When a triangular 6-atom Cu island on the (111) surface of Cu in Fm-3m (unreconstructed, one layer high on the crystal's own sites, 6×6 cell, bounded by B steps (triangular microfacets)) is calculated with PBEsol, the relaxation-induced stabilization energy is 0.18 eV, the average bond length in the island is 2.451 Å and the mean height ⟨h⟩ measured from the clean terrace is 1.93 Å.